DFT results

BaPt3Au2 (P6/mmm) was studied in DFT-r2SCAN, where its ε2 at 0.5 eV excluding the intraband (Drude) term equals 26, its ε2 at 0.75 eV excluding the intraband (Drude) term equals 16, its ε2 at 1 eV excluding the intraband (Drude) term equals 18, its ε2 at 1.25 eV excluding the intraband (Drude) term equals 31, its ε2 at 1.5 eV excluding the intraband (Drude) term equals 33 and its ε2 at 2 eV excluding the intraband (Drude) term equals 22.
Within DFT-r2SCAN, Y2Cu3AgAl4 (P-4m2) is found to have an ε2 at 0.5 eV excluding the intraband (Drude) term of 53, an ε2 at 0.75 eV excluding the intraband (Drude) term of 43, an ε2 at 1 eV excluding the intraband (Drude) term of 29, an ε2 at 1.25 eV excluding the intraband (Drude) term of 18, an ε2 at 1.5 eV excluding the intraband (Drude) term of 17 and an ε2 at 2 eV excluding the intraband (Drude) term of 7.3.
Within DFT-r2SCAN, La2MgPt4Sn3 (P-4m2) is found to have an ε2 at 3 eV excluding the intraband (Drude) term of 8.6 and an ε2 at 5 eV excluding the intraband (Drude) term of 7.5.
Within DFT-r2SCAN, Y2MgCo2 (P4/mbm) is found to have an ε2 at 3 eV excluding the intraband (Drude) term of 12 and an ε2 at 5 eV excluding the intraband (Drude) term of 3.6.
Mn3GaC2 (P63/mmc) was studied in DFT-r2SCAN, where its ε2 at 3 eV excluding the intraband (Drude) term equals 19 and its ε2 at 5 eV excluding the intraband (Drude) term equals 12.
Within DFT-r2SCAN, Hf4GaAl (P4/mcc) is found to have an ε2 at 3 eV excluding the intraband (Drude) term of 13 and an ε2 at 5 eV excluding the intraband (Drude) term of 7.8.
CaCu6Ga4 (P-6m2) was studied in DFT-r2SCAN, where its ε2 at 0.5 eV excluding the intraband (Drude) term equals 105, its ε2 at 0.75 eV excluding the intraband (Drude) term equals 67, its ε2 at 1 eV excluding the intraband (Drude) term equals 43, its ε2 at 1.25 eV excluding the intraband (Drude) term equals 27, its ε2 at 1.5 eV excluding the intraband (Drude) term equals 18 and its ε2 at 2 eV excluding the intraband (Drude) term equals 13.
Within DFT-r2SCAN, TiTa2Sn (P4/mmm) is found to have an ε2 at 3 eV excluding the intraband (Drude) term of 19 and an ε2 at 5 eV excluding the intraband (Drude) term of 9.6.
Ca2Pt2In3Sn (Cm) was studied in DFT-r2SCAN, where its ε2 at 0.5 eV excluding the intraband (Drude) term equals 43, its ε2 at 0.75 eV excluding the intraband (Drude) term equals 29, its ε2 at 1 eV excluding the intraband (Drude) term equals 29, its ε2 at 1.25 eV excluding the intraband (Drude) term equals 21, its ε2 at 1.5 eV excluding the intraband (Drude) term equals 20 and its ε2 at 2 eV excluding the intraband (Drude) term equals 16.
ZrTi4Fe5 (P4/mmm) was studied in DFT-r2SCAN, where its ε2 at 0.5 eV excluding the intraband (Drude) term equals 61, its ε2 at 0.75 eV excluding the intraband (Drude) term equals 39, its ε2 at 1 eV excluding the intraband (Drude) term equals 25, its ε2 at 1.25 eV excluding the intraband (Drude) term equals 21, its ε2 at 1.5 eV excluding the intraband (Drude) term equals 19 and its ε2 at 2 eV excluding the intraband (Drude) term equals 18.
LaPdAl3 (Pnma) was studied in DFT-r2SCAN, where its ε2 at 3 eV excluding the intraband (Drude) term equals 13 and its ε2 at 5 eV excluding the intraband (Drude) term equals 8.5.
Within DFT-r2SCAN, Sr2NiPtZn6 (Fm-3m) is found to have an ε2 at 3 eV excluding the intraband (Drude) term of 15 and an ε2 at 5 eV excluding the intraband (Drude) term of 6.0.
Within DFT-r2SCAN, ScMnCu4 (F-43m) is found to have an ε2 at 3 eV excluding the intraband (Drude) term of 12 and an ε2 at 5 eV excluding the intraband (Drude) term of 7.2.
Within DFT-r2SCAN, Ti4CN3 (P2/c) is found to have an ε2 at 0.5 eV excluding the intraband (Drude) term of 128, an ε2 at 0.75 eV excluding the intraband (Drude) term of 44, an ε2 at 1 eV excluding the intraband (Drude) term of 17, an ε2 at 1.25 eV excluding the intraband (Drude) term of 8.1, an ε2 at 1.5 eV excluding the intraband (Drude) term of 4.4 and an ε2 at 2 eV excluding the intraband (Drude) term of 2.5.
Within DFT-r2SCAN, Y2ScMg3 (P4/mmm) is found to have an ε2 at 0.5 eV excluding the intraband (Drude) term of 38, an ε2 at 0.75 eV excluding the intraband (Drude) term of 21, an ε2 at 1 eV excluding the intraband (Drude) term of 16, an ε2 at 1.25 eV excluding the intraband (Drude) term of 20, an ε2 at 1.5 eV excluding the intraband (Drude) term of 22 and an ε2 at 2 eV excluding the intraband (Drude) term of 17.
CaSc2Ni3 (P4/mmm) was studied in DFT-r2SCAN, where its ε2 at 0.5 eV excluding the intraband (Drude) term equals 47, its ε2 at 0.75 eV excluding the intraband (Drude) term equals 34, its ε2 at 1 eV excluding the intraband (Drude) term equals 26, its ε2 at 1.25 eV excluding the intraband (Drude) term equals 15, its ε2 at 1.5 eV excluding the intraband (Drude) term equals 9.4 and its ε2 at 2 eV excluding the intraband (Drude) term equals 8.2.
ScZrZn6 (P-6m2) was studied in DFT-r2SCAN, where its ε2 at 3 eV excluding the intraband (Drude) term equals 17 and its ε2 at 5 eV excluding the intraband (Drude) term equals 12.
Within DFT-r2SCAN, CaRu2SiAs (I4mm) is found to have an ε2 at 0.5 eV excluding the intraband (Drude) term of 23, an ε2 at 0.75 eV excluding the intraband (Drude) term of 17, an ε2 at 1 eV excluding the intraband (Drude) term of 16, an ε2 at 1.25 eV excluding the intraband (Drude) term of 14, an ε2 at 1.5 eV excluding the intraband (Drude) term of 12 and an ε2 at 2 eV excluding the intraband (Drude) term of 18.
PtBe (Pm-3m) was studied in DFT-r2SCAN, where its ε2 at 0.5 eV excluding the intraband (Drude) term equals 20, its ε2 at 0.75 eV excluding the intraband (Drude) term equals 27, its ε2 at 1 eV excluding the intraband (Drude) term equals 21, its ε2 at 1.25 eV excluding the intraband (Drude) term equals 18, its ε2 at 1.5 eV excluding the intraband (Drude) term equals 16 and its ε2 at 2 eV excluding the intraband (Drude) term equals 15.
Within DFT-r2SCAN, W2Rh3Ir3 (Amm2) is found to have an ε2 at 0.5 eV excluding the intraband (Drude) term of 62, an ε2 at 0.75 eV excluding the intraband (Drude) term of 47, an ε2 at 1 eV excluding the intraband (Drude) term of 35, an ε2 at 1.25 eV excluding the intraband (Drude) term of 33, an ε2 at 1.5 eV excluding the intraband (Drude) term of 30 and an ε2 at 2 eV excluding the intraband (Drude) term of 39.
ZrTaMn2Ir2Al2 (P-4m2) was studied in DFT-r2SCAN, where its ε2 at 3 eV excluding the intraband (Drude) term equals 15 and its ε2 at 5 eV excluding the intraband (Drude) term equals 13.
Au8In3Ge2 (C2/m) was studied in DFT-r2SCAN, where its ε2 at 0.5 eV excluding the intraband (Drude) term equals 130, its ε2 at 0.75 eV excluding the intraband (Drude) term equals 84, its ε2 at 1 eV excluding the intraband (Drude) term equals 57, its ε2 at 1.25 eV excluding the intraband (Drude) term equals 43, its ε2 at 1.5 eV excluding the intraband (Drude) term equals 33 and its ε2 at 2 eV excluding the intraband (Drude) term equals 20.
Mg9Cu2Al3Si7 (P-6) was studied in DFT-r2SCAN, where its ε2 at 0.5 eV excluding the intraband (Drude) term equals 13, its ε2 at 0.75 eV excluding the intraband (Drude) term equals 10, its ε2 at 1 eV excluding the intraband (Drude) term equals 11, its ε2 at 1.25 eV excluding the intraband (Drude) term equals 11, its ε2 at 1.5 eV excluding the intraband (Drude) term equals 20 and its ε2 at 2 eV excluding the intraband (Drude) term equals 25.
Zr2Ir3In2 (R-3m) was studied in DFT-r2SCAN, where its ε2 at 0.5 eV excluding the intraband (Drude) term equals 21, its ε2 at 0.75 eV excluding the intraband (Drude) term equals 26, its ε2 at 1 eV excluding the intraband (Drude) term equals 30, its ε2 at 1.25 eV excluding the intraband (Drude) term equals 23, its ε2 at 1.5 eV excluding the intraband (Drude) term equals 18 and its ε2 at 2 eV excluding the intraband (Drude) term equals 18.